ZnY2GeO6 (space group R-3, rhombohedral) / HSE06+BSE / RI at 589 nm (incl. excitons) 2.137
barium monoaluminate (space group Ama2, orthorhombic) / HSE06+BSE / RI at 589 nm (incl. excitons) 1.794 [measured: BaAl2O4 (P63): refractive index 1.683 (at 589 nm)]